AlGa$_{3}$PAs$_{3}$ (Pmm2), +0.5% (001) biaxial strain / mBEEF (remark: doubtful: the cell may not be fully relaxed) / volume 22.5 Å³/atom